Calculated properties

With r2SCAN+rVV10, we obtain for Se2S10 (Pnnm) (remark: the crystal is unstable) an energy released on O2 uptake of 3.23 eV per molecule.
With PBE, we obtain for Ca2 Mn1 O6 Sb1 (P21/c) a highest magnetic moment on any atom of 3.12 Bohr magnetons, a net magnetization of 0.00 T and a ferromagnetic stabilization energy relative to the lowest competing magnetic order of -19 meV per magnetic atom.
With r2SCAN, we obtain for K2BaHfO4 (P2/c) a volume of 17 Å3/atom.
With HSE06, we obtain for Li3CuO2 (Ibam) a theoretical smallest direct gap of 3.14 eV.
Calculations on C1 Cs3 O8 V1 (Cm) with PBE yield a theoretical density of 3.75 g/cm^3, a signed distance to the hull of all other phases (positive above) of 42 meV/atom and an E_coh of 4.78 eV atom⁻¹.
With r2SCAN, we obtain for Al3 Ca3 Sr2 (I4cm) a volume of 34 Å3/atom.
Calculations on Li1 Pt2 Zn1 (I4/mmm) with r2SCAN+rVV10 yield a theoretical density of 14.27 g/cm^3, a signed distance to the hull of all other phases (positive above) of 14 meV/atom, an E_coh of 4.49 eV atom⁻¹ and a D(E_F) of 0.27 per eV per atom.
Calculations on Si2H5Cl3 (P21) with r2SCAN+D4 yield a theoretical density of 1.50 g/cm^3 and a signed distance to the hull of all other phases (positive above) of -1 meV/atom.